DFT results

Q: What does rev-vdW-DF2 give for gaseous TiC10H27N3Si, the monomer of Ti2(C6H15NSi)2(NMe2)4 (C6H15NSi has SMILES CC[Si]([N-2])(CC)CC) (from the solid, SG P21/c, 2 formula units in the primitive cell)?
A: The lowest normal-mode frequency (harmonic) is 4 cm^-1.